First-principles data

With transition-state theory on ωB97M-V//r2SCAN+rVV10, we obtain for the reaction O-[C8H11O2Si]* + Hf(NMe2)4 → O-Hf(NMe2)3* + [C8H11O2Si]NMe2* (Hf(NMe2)4 = tetrakis(dimethylamido)hafnium) at a full inhibitor layer of trimethoxy(phenyl)silane (bound by SiPh(OMe)3 + H* → SiC8H11O2* + CH4O; 2.5 per nm²) on amorphous HfO2 film surface with an areal OH density of 6.7/nm² (1.19 nm² surface unit cell, gas-phase pressure of 10 Pa) (remark: not checked against measurements; from a constrained structure, not a true saddle; one patch of a glass that a learned potential made; with estimated vibrations) a log10 of the forward rate constant from the adsorbed state (s⁻¹) at 250 °C of -32.6.

With DD-RSH-CAM, we obtain for Mo on Zr's site in Pb2ZrTiO6 (R3m) (remark: the carriers may be the host's own; a charge may not be stable) a lowest stable charge state q of -3 e.

With binary-encounter-Bethe (BEB) theory on Hartree-Fock orbitals with an ωB97M-V threshold, we obtain for gaseous CF3C≡CH (name: 3,3,3-trifluoropropyne) (remark: not checked against measurements) an electron-impact ionisation rate coefficient for Maxwellian electrons at kT = 2 eV of 6.6e-17 m³/s, an electron-impact ionisation rate coefficient for Maxwellian electrons at kT = 3 eV of 6.9e-16 m³/s, an electron-impact ionisation rate coefficient for Maxwellian electrons at kT = 5 eV of 5.6e-15 m³/s and an electron-impact ionisation rate coefficient for Maxwellian electrons at kT = 10 eV of 3.6e-14 m³/s.

With transition-state theory on PBEsol with r2SCAN+rVV10's prefactor, we obtain for a lone Al adatom at an A-type step edge on the Al(111) surface (remark: the same calculation in r2SCAN+rVV10 missed its lab check on barriers) a hopping rate per path along the step edge, at its foot, at 25 °C of 6.8e+06 s⁻¹, a hopping rate per path along the step edge, at its foot, at 100 °C of 1.1e+08 s⁻¹, a hopping rate per path along the step edge, at its foot, at 250 °C of 2.4e+09 s⁻¹ and a hopping rate per path along the step edge, at its foot, at 400 °C of 1.4e+10 s⁻¹.

With ωB97M-V//ωB97X-D3(BJ), we obtain for gaseous VMe (name: methylvanadium) (remark: not checked against measurements; a structure keeps a stray imaginary mode) a first adiabatic ionization energy of 6.67 eV.

Calculations on the reaction [C2H3O2]* + MoOF4 → F* + [C2H3O2]MoOF3 at a full inhibitor layer of acetic acid (bound by AcOH + NH2* → C2H3O2* + NH3; 4.3 per nm²), less one molecule per cell, on a-Si3N4 with 4.3 NH2/nm² and 4.3 NH/nm² (1.16 nm² surface unit cell, gas-phase pressure of 10 Pa) with transition-state theory on HSE06-D3(BJ)//r2SCAN+rVV10 (remark: not checked against measurements; from a constrained structure, not a true saddle; its edge-sharing tetrahedra may be unusually reactive; one patch of a glass that a learned potential made; the slab has a lower form; with estimated vibrations) yield a log10 of the forward rate constant from the adsorbed state (s⁻¹) at 400 °C of -1.8.

With RPBE, we obtain for nickel monoaluminide (Pm-3m) (biaxial tension, εxx = εyy, σzz = 0, z ⊥ (110)) a mean in-plane Cauchy stress at a biaxial strain of 0.8% of 2.28 GPa, a mean in-plane Cauchy stress at a biaxial strain of 2% of 5.37 GPa, a mean in-plane Cauchy stress at a biaxial strain of 4% of 9.58 GPa, a mean in-plane Cauchy stress at a biaxial strain of 6% of 12.8 GPa, a mean in-plane Cauchy stress at a biaxial strain of 8% of 15.0 GPa and a mean in-plane Cauchy stress at a biaxial strain of 10% of 16.4 GPa.

Calculations on gaseous InH(OtBu) (name: (tert-butoxo)hydridoindium) with ωB97X-D3(BJ) yield a zero point energy (ZPE) of 3.552 eV.

With PBEsol with a finer k-mesh on r2SCAN+rVV10 geometries, we obtain for a short-circuited Al(111)/wurtzite Al0.67Sc0.33N(0001)/Al(111) capacitor (8 cation planes thick, ordered alloy with zigzag chains of the rarer cation, fcc Al strained to fit the film, abrupt single-domain model, with 1/3 N added for each outermost cation at its top interface, polarized away from the top interface) (remark: not checked against measurements; an electrode reconstructed; an electrode reconstructed in the reference capacitor; includes any change in the interface's reconstruction) a ΔE(stoichiometric → N-rich interface), with N taken from N2 at 0 K, uncorrected of -2.34 eV per N added.

With optB88-vdW//rev-vdW-DF2, we obtain for C2H5(a) → C2H4(a) + H(a) on the Si-terminated (111) face of CoSi2 (remark: the same calculation in rev-vdW-DF2 missed its lab check; the barrier may be too low, as DFT didn't follow the whole path) a forward activation barrier from the adsorbed reactant of 1.40 eV.

Calculations on a recoiling Mg atom in MgO (Fm-3m) (bonded to 6 O, 184-atom cell at 0 K, kicked along [0.39 -0.47 -1], 32° from pointing at a bonded neighbour, on a line that passes 1.1 Å from the O atom 1.8 Å ahead, one trajectory after a recoil of 61.6 eV) with r2SCAN molecular dynamics yield a primary knock-on atom (PKA) kinetic energy Ek at a simulation time of 386.31 fs of 0.07 eV and a primary knock-on atom (PKA) kinetic energy Ek at a simulation time of 576.9 fs of 0.07 eV.

Calculations on the Σ21 (111) twist grain boundary in fcc Au with RPBE (remark: not checked against measurements) yield a separation work of 0.93 J/m².

Calculations on H3O⁺-promoted acid hydrolysis of the Si-Cl bond of the halogen-etched Si model cluster Si(SiH3)3-Cl in water (1 M etchant, 3 more waters treated explicitly, associative channel) with PBE0-D3(BJ)/SMD//B3LYP-D4 (remark: this method missed its lab check; probably too high, as the hydronium must stay beside the bond) yield a free energy of the pre-reaction complex with respect to the isolated reactants at 25 °C of 31.6 kJ/mol, a ΔG of the adduct intermediate with respect to the separate reactants at 25 °C of 65.2 kJ/mol, a ΔG(TS2, Si–Cl cleavage + H transfer) vs. separated reactants at 25 °C of 79.7 kJ/mol and a relative free energy of the product complex (PC) at 25 °C, with the sum of the isolated reactants set to zero of 56.0 kJ/mol.

With HSE06 on r2SCAN geometries, we obtain for a Ga atom (neighbours O at 1.83, 1.83, 1.86 and 1.87 Å; nearest metal Zn at 3.12 Å; 4.72 Å from the defect) at an O vacancy (charge +1; the missing O was bonded to 2 Ga and 2 Zn; nearest metals Ga at 1.9 Å, Zn at 1.9 Å, Zn at 2.5 Å, Zn at 3.0 Å and Ga at 3.1 Å) in non-crystalline Ga-Zn oxide of metal composition Ga:Zn = 1:1 (remark: a learned potential made the glass; this form is never the stable one in HSE06) an atomic s spin population ρs in the PAW sphere of 0.007 electrons, a np↑ − np↓ within the atomic PAW sphere of 0.007 electrons and a d-projected spin population within the atomic PAW sphere of 0.001 electrons.

Calculations on the band of the O-H stretch of OH bonded to three Zn (one mode per cell) at the reacting site after the step O-H* + MoO2Cl2 → O-MoO2Cl* + HCl on hydroxylated (0001) surface of wurtzite ZnO with 5.6 bridging OH groups per nm² (1.1 nm² surface cell) with DFT-PBEsol (remark: not checked against measurements; the slab has an unscreened polarization field; the product may have lower forms) yield an IIR per cell (E ⊥ surface) of 11 km/mol.

With harmonic transition-state theory on rev-vdW-DF2, we obtain for the decomposition of chemisorbed or physisorbed HCHO to surface-bound CH2 and O on Al/Sc-terminated Al3Sc(111) (remark: this method missed its lab check on barriers) a log10(kf/s⁻¹) at 200 °C of 7.0, a log10(kf/s⁻¹) at 300 °C of 8.1, a log10(kf/s⁻¹) at 400 °C of 8.9, a log10 of the reverse rate constant in s⁻¹ at 300 °C, per site at unit coverages of -9.2 and a log10 of the probability of reaction per surface impingement from the gas at 300 °C of 0.0.

With rev-vdW-DF2, we obtain for solid CCl3F3Si (SMILES FC(F)(F)[Si](Cl)(Cl)Cl) (molecular crystal, SG C2/m, 2 f.u./primitive cell) (remark: this method missed its lab check on differences between like compounds; probably too high, as the crystal has no thermal expansion or disorder) a sublimation entropy ΔS_sub at 298 K and 1 bar of 166 J/(mol K).

Calculations on one impact of a neutral 15 eV He atom on bare W(100) (incident along the normal, on a line that passes 0.81 Å from W at the top and 1.67 Å from W 1.5 Å below the top, slab at 0 K, at the moment of the greatest force on the projectile) with r2SCAN+rVV10 on r2SCAN geometries (remark: not checked against measurements; one trajectory, not a mean) yield a PE vs. resting slab + distant projectile of 9.30 eV.

With r2SCAN-D4//ωB97X-D3(BJ), we obtain for the gas-phase electron–AlHCl collision process yielding the AlH⁺ fragment ion, a neutral Cl atom and 2 free electrons (remark: not checked against measurements) a thermochemical reaction threshold ΔE(0 K) of 12.00 eV.

With r2SCAN+rVV10, we obtain for a free-standing (111) film of 5 cation layers cut from monoclinic (P21/c) Hf0.5Zr0.5O2 (Hf and Zr in alternate planes, with 1 × (O added as a peroxide) on each face per 49 Å² cell) (remark: not checked against measurements; the k-mesh can miss a band edge) an ionization energy (IE) on the side with the higher vacuum energy of 6.64 eV, a surface ionization potential on the side where the vacuum level lies lower of 6.56 eV, an electron affinity of the surface with the higher vacuum level of 3.16 eV, an EEA on the low-vacuum-level side of the slab of 3.07 eV and a calculated E_gap (counting any surface states) of 3.49 eV.

With transition-state theory on rev-vdW-DF2//r2SCAN+rVV10, we obtain for dicarbonyl(methylcyclopentadienyl)(nitrosyl)molybdenum adsorbed on a full inhibitor layer of acetic acid (bound by AcOH → C2H3O2* + ½ H2; 5.6 per nm²), less one molecule per cell, on bare (100) face of TiN (surface cell area 1.78 nm²) (remark: not checked against measurements; its electronic state is in doubt; with estimated vibrations) an Arrhenius activation energy Ea,des for desorption of the intact molecule, T = 250 °C of 0.99 eV, a base-10 logarithm of the rate constant for desorption of the intact molecule in s⁻¹ at 150 °C of 8.7, a base-10 logarithm of the rate constant for desorption of the intact molecule in s⁻¹ at 250 °C of 10.9 and a base-10 logarithm of the rate constant for desorption of the intact molecule in s⁻¹ at 350 °C of 12.5.

With B2GP-PLYP-D3(BJ)//ωB97X-D3(BJ), we obtain for the gas-phase EI fragmentation pathway NiCl2(AsH3) + e⁻ → NiCl(AsH3) + Cl⁺ + 2e⁻ (remark: not checked against measurements; the double hybrid and the other functionals disagree) a thermochemical reaction threshold ΔE(0 K) of 15.26 eV.

Calculations on the gas-phase dissociative ionization e⁻ + BBr3(py) → BBr3⁺ + pyridine + 2 e⁻ (py: pyridine) with r2SCAN-D4//ωB97X-D3(BJ) (remark: not checked against measurements) yield a thermochemical reaction threshold ΔE(0 K) of 11.34 eV.

Calculations on Au3Cd5 (I4/mcm) (r2SCAN lattice parameters and atomic positions) with r2SCAN + spin-orbit coupling yield a Sharvin conductance per unit area through the (001) plane of 0.347 ×10¹⁵ S/m², a Sharvin conductance per unit area through the (100) plane of 0.319 ×10¹⁵ S/m², a Sharvin conductance per unit area through the (110) plane of 0.296 ×10¹⁵ S/m², a Sharvin conductance per unit area through the (101) plane of 0.331 ×10¹⁵ S/m² and a Sharvin conductance per unit area through the (111) plane of 0.329 ×10¹⁵ S/m².